YAG (Y3Al5O12) (Ia-3d), P on Y's site, with the pure elements as reservoirs by rev-vdW-DF2 with HSE06 band edges (remark: not checked against measurements) -> formation energy ΔEf with the Fermi level at the center of the bandgap 8.15 eV, thermodynamically stable charge state at EF = E_VBM + Eg/2 0.00 e
gas-phase reaction TaCl(OH)4 → TaCl(OH)3 + OH by ωB97M(2)//PBE0-D3(BJ) (remark: not checked against measurements) -> bond dissociation enthalpy at 298 K 472.1 kJ mol⁻¹
diamond-cubic Ge, Au_i, in the lowest form on its migration path by HSE (remark: the same calculation in r2SCAN missed its lab check) -> algebraically smallest eigenvalue of Pij, the elastic dipole tensor, in the +1 charge state with EF at the valence-band edge (positive if the crystal expands) 8.4 eV, median eigenvalue of Pij for q = +1 and EF = Ev (positive = lattice expansion) 11.4 eV, largest principal value of the elastic dipole tensor in charge state +1 with the Fermi level at the VBM (positive for lattice expansion) 11.4 eV
vapor-phase elimination of atomic Cl from FeOCl to give FeO by r2SCAN-D4//ωB97X-D3(BJ) (remark: not checked against measurements; the double hybrid and the other functionals disagree; a ground state's spin is unsure) -> bond dissociation energy at 0 K 4.03 eV
a-Si2N2O (NH2: 1.7 nm⁻², OH: 3.4 nm⁻², NH: 3.4 nm⁻²), SiH3Cl adsorbed, 1.18 nm² cell by ωB97M-V//r2SCAN+rVV10 (remark: not checked against measurements; one patch of a glass that a learned potential made; the slab has a lower form) -> adsorption energy for molecular (undissociated) adsorption, negative if favourable -0.49 eV
reaction Ir(EtCp)(cod)(g) + 15 NH3(g) → Ir(s) + 15 HCN(g) + 51/2 H2(g), cod: 1,5-cyclooctadiene by RPBE//rev-vdW-DF2 (remark: this method missed its lab check, putting depositions too far uphill) -> ZPE-uncorrected reaction energy (electronic energies only) 30.33 eV, Gibbs reaction energy at 200 °C, all gases at 1 bar each 8.46 eV, Gibbs reaction energy at 300 °C, all gases at 1 bar each 5.14 eV, Gibbs reaction energy at 400 °C, all gases at 1 bar each 1.74 eV
gas-phase reaction Co2Cl4 → 2 CoCl2 by RPBE//PBE0-D3(BJ) (remark: not checked against measurements; a ground state's spin is unsure) -> heat of dissociation at 298 K 81.5 kJ mol⁻¹
amorphous WO3 with an OH density of 4.1 nm⁻², as a model of native W oxide, MoO2Cl2 adsorbed on a full inhibitor layer of acetic acid (bound by AcOH + OH* → C2H3O2* + H2O; 3.4 per nm²), 1.46 nm² cell by transition-state theory on r2SCAN+rVV10 (remark: not checked against measurements; one patch of a glass that a learned potential made; with estimated vibrations) -> Arrhenius activation energy of molecular desorption at 400 °C 0.85 eV, log10 of the attempt frequency for molecular desorption in s⁻¹ at 400 °C 17.9, log10 of the rate coefficient for molecular desorption in s⁻¹ at 250 °C 9.7, log10 of the rate coefficient for molecular desorption in s⁻¹ at 400 °C 11.5, log10 of the rate coefficient for molecular desorption in s⁻¹ at 550 °C 12.7
bixbyite In2O3, nearest-neighbor v_In–N_O pair, charge +4, C1 symmetry, local vibrational mode: the 3rd highest of 6 found about its light atoms, mainly a stretch of O-N by r²SCAN (remark: its lab check passed, but had no case like this; further local modes may be missing) -> harmonic vibrational wavenumber 1042 cm^-1, harmonic wavenumber after ¹⁴N → ¹⁵N isotopic substitution at the defect N atom 1037 cm^-1
hydrolysis of the Si–N bond in the silicon nitride cluster model Si(NH2)3-NH2 by water in aqueous solution, 3 further explicit waters, in pure water, associative path by PBE0-D3(BJ)/SMD//B3LYP-D4 (remark: this method missed its lab check) -> G_rel of the reactant complex (RC) at 25 °C, with the infinitely separated reactants set to zero 3.3 kJ mol⁻¹, Gibbs free energy of the first transition state (Si-O bond formation) relative to the separated reactants at 25 °C 69.7 kJ mol⁻¹, ΔG for forming the first intermediate, an adduct, from the separate reactants at 25 °C -11.6 kJ mol⁻¹, ΔG of the second intermediate vs. separated reactants (adduct, 25 °C) -9.5 kJ mol⁻¹, G_rel(TS2) at 25 °C (Si–N bond rupture, isolated reactants = 0) -7.4 kJ mol⁻¹, relative Gibbs energy of the post-reaction complex (25 °C, separated reactants as zero) -64.9 kJ mol⁻¹
In1 P1 (F-43m), laterally shifted antiphase boundary on (110), after sliding sideways from the ideal structure by LDA on r2SCAN geometries (remark: not checked against measurements) -> fault energy per unit area 603 mJ/m²
the reaction Ru(chd)(CO)2* → Ru(CO)2* + chd* on Al-terminated RuAl(100), chd: 1,3-cyclohexadiene by r2SCAN+rVV10//rev-vdW-DF2 (remark: this method puts whole depositions too far uphill) -> ΔrE for separately adsorbed species -0.04 eV
Si2Cl6/hydroxylated m-HfO2(-111), OH density 2.3 nm⁻² terminal and 2.3 nm⁻² bridging, coverage 0.76 per nm², intact by r2SCAN+rVV10 (remark: not checked against measurements; partly dissociated, with a bond stretched by over 18%; at best metastable, as a reacted form is lower in r2SCAN+rVV10) -> adsorbate binding energy Eb (more negative = stronger binding) -1.97 eV
single Mo adatom on a pseudomorphic W monolayer on Mo(110) by RPBE (remark: the same calculation in r2SCAN+rVV10 missed its lab check on metal adatoms; the added element's arrangement is assumed) -> adatom binding energy relative to the free atom (negative = bound) -5.058 eV
BN(a) → B(a) + N(a) dissociation step on the Ni/Si-terminated NiSi(111) facet by harmonic transition-state theory on optB88-vdW//rev-vdW-DF2 (remark: the same calculation in rev-vdW-DF2 missed its lab check on barriers; a lower minimum than the products' lies just after the saddle; the barrier may be far too high, as the path may not begin at the reactant's lowest pose) -> log10(k_rev/s⁻¹) at 300 °C, per site at unit coverages 2.8
porous organosilica glass (SiCOH) with Me/Si = 2/3 (simulation cell: Si27C18O45H54), one H2O molecule, at one cell's bottleneck, centred 2.4 Å from the nearest atom of the undisturbed glass, closest contact H to H 2.32 Å by r2SCAN on r2SCAN+rVV10 geometries (remark: the same calculation in r2SCAN+rVV10 missed its lab check on average over such films; the glass is a bond-switching model; one of the path's saddles is unconfirmed, so the barrier may be too low; a lower path may be missing) -> Ea for permeation (highest transition state on the easiest route through the glass vs. the free gas) -0.11 eV, diffusion activation energy ED (maximum along the most favourable pathway through the glass, measured from the most stable site) 0.27 eV
h-BN (P63/mmc), Mn on B's site by DD-RSH-CAM (remark: this method missed its lab check on levels) -> free-to-bound emission linewidth at room temperature (hole capture in charge state -1) 0.61 eV
BuSH adsorbed on TiN(111), with a full layer of O in the places of the next N, coverage 1.08 per nm², intact by r2SCAN+rVV10 (remark: an idealized termination) -> energy cost of deforming the surface to its adsorbed geometry 0.60 eV, energy cost of distorting the adsorbate from its free geometry to its adsorbed geometry 0.04 eV, adsorbate-slab interaction energy, excluding deformation energies -1.25 eV, nonlocal correlation contribution to the adsorption energy (dispersion) -0.43 eV
gas-phase electron-impact dissociative ionization e + RuO2H → Ru(O)H⁺ + O + 2e by B2GP-PLYP-D3(BJ)//ωB97X-D3(BJ) (remark: not checked against measurements; a ground state's spin is unsure) -> thermochemical onset at 0 K 14.54 eV
methylated a-SiO2 representing SiOCH, with surface densities of 2.8 nm⁻² for Si-CH3 and 1.4 nm⁻² for OH, reaction O-H* + Ru(acac)2(CO)2 → O-Ru(acac)(CO)2* + Hacac (Ru(acac)2(CO)2 = bis(acetylacetonato)dicarbonylruthenium) at a full inhibitor layer of (dimethylamino)trimethylsilane (bound by SiMe3(NMe2) + H* → SiC3H9* + C2H7N; 0.7 per nm²), 1.45 nm² cell by HSE06-D3(BJ)//r2SCAN+rVV10 (remark: not checked against measurements; from a constrained structure, not a true saddle; one patch of a glass that a learned potential made; the slab may have a lower form; the top may be a constrained point on the way into the layer) -> ETS relative to the separated reactants 1.19 eV, ΔETS = ETS(with inhibitor) − ETS(without inhibitor), best site on each surface 1.13 eV
amorphous Si40O70 (SiOₓ, x = 1.75), reaction Si-O + H2O → Si-OH + H-O of one molecule with one Si-O bond, at one 1.63 Å bond picked for a low transition state, with the attacked Si bonded to 4 O, and the leaving O to 2 Si at an angle of 137° to the bond, before the molecule comes by r2SCAN+rVV10 (remark: the glass is a bond-switching model) -> partial charge of the attacked silicon from Bader analysis 3.27 e, Bader charge of the leaving oxygen -1.62 e
thermal ALD of Ni2Si on Ni-terminated δ-Ni2Si(100) (axes b < a < c) from Ni(Me-amd)2, then SiH4, then H2, doses: 10 Pa for 2 s then 100 Pa for 10 s then 100 Pa for 10 s, with 5 s purges, Me-amd: N,N'-dimethylacetamidinate by a mean-field microkinetic model on rev-vdW-DF2 (worse than guessing on published processes) (remark: this model missed its lab check; growth from the precursor alone may be false; the precursor already loosens a ligand as it lands; the model has no sink for the precursor's carbon, so any that stays limits growth; saturation is unsure, as dense layers rebuild the surface; by-products leave only because the model's crowding weakens their binding; unlimited, CVD-like growth from an endless supply of gas, off the film's composition, with solid C favoured) -> net Ni growth per cycle at 100 °C 1400 atoms/nm², net Si growth per cycle at 100 °C 2900 atoms/nm², net Ni growth per cycle at 200 °C 160000 atoms/nm², net Si growth per cycle at 200 °C 310000 atoms/nm², net Ni growth per cycle at 300 °C 140000 atoms/nm², net Si growth per cycle at 300 °C 290000 atoms/nm²
breaking of the Nb-O bond in a cluster model of Nb2O5, NbO(OH)2-ONbO(OH)2, on reaction with HF2⁻ in the aqueous phase, 3 further explicit waters, etchant at 1 mol/L, a path on which the metal first binds the new group by ωB97M-V/SMD//B3LYP-D4 (remark: this method missed its lab check; the metal has fewer neighbors than in many solids, so may react far more easily than its film; the metal may hold too few waters; ωB97M-V's barriers on metals are below measured ones; forms with a further bridge, which can be much lower, were left out) -> gas-phase electronic energy component of the Gibbs free energy of activation at 25 °C -11.7 kJ mol⁻¹, implicit-solvent correction to the activation free energy at 25 °C 65.5 kJ mol⁻¹, ZPE part of the Gibbs barrier (25 °C) -6.7 kJ mol⁻¹, thermal enthalpy component of the free energy barrier at 25 °C -1.0 kJ mol⁻¹, −TΔS contribution to ΔG‡ at 25 °C 0.4 kJ mol⁻¹
Al(CH3)2 + RhCl(CO)2 → Al(CH3)2Cl + Rh(CO)2 reaction with all species adsorbed on Al/Rh-terminated RhAl(110) by RPBE//rev-vdW-DF2 (remark: this method puts whole depositions too far uphill) -> ΔrE for separately adsorbed species -0.87 eV